rhombohedral zinc telluride (R3̄m, #166), nanosheet, 1-layer by r2SCAN+D3(BJ) -> hole mass (harmonic mean over directions) 0.247 m_e
rhombohedral ZrSHCl (R3m, #160), nanosheet, 2 ML by GLLB-SC -> hole mass (harmonic mean over directions) 0.620 m_e
orthorhombic Cs₄Mg₂SnSi (cesium magnesium tin silicide) (Amm2, #38) by r2SCAN meta-GGA -> hole mass (harmonic mean over directions) 0.939 m_e, shear modulus (Hill average) 5.25 GPa, Young's modulus (Hill average) 13.79 GPa, energy of mixing from Cs2MgSi and Cs2MgSn in the Cmcm structure 0.181 meV/atom, Poisson's ratio (Hill average) 0.313, longitudinal speed of sound in a polycrystal 2.406 km/s
monoclinic Sb₂STe₂ (P2/m, #10) by r2SCAN+D3(BJ) (remark: doubtful: the gap is so narrow that the bands may be inverted) -> hole mass (harmonic mean over directions) 0.173 m_e
Cs2CeI5Br (Cm) by SOGGA (remark: doubtful) -> hole mass (harmonic mean over directions) 0.943 m_e
monoclinic Ca₂WO₃F₄ (Cc, #9) by DFT (PBEsol) (remark: doubtful) -> hole mass (harmonic mean over directions) 6.915 m_e
tetragonal Ag₄Cl₂IBr (I4̄, #82) by r2SCAN meta-GGA -> hole mass (harmonic mean over directions) 0.816 m_e, shear modulus (Hill average) 2.17 GPa, Young's modulus (Hill average) 6.38 GPa, highest zone-centre vibration of the computed cell 188.9 cm⁻¹, energy of mixing from Ag2ClBr and Ag2ClI in the I-42d structure -0.167 meV/atom, Poisson's ratio (Hill average) 0.468
Zn3CdO8 (R-3) by HSE06 hybrid DFT -> hole mass (harmonic mean over directions) 1.153 m_e, energy of mixing from ZnO2 and CdO2 in the Pa-3 structure 22.10 meV/atom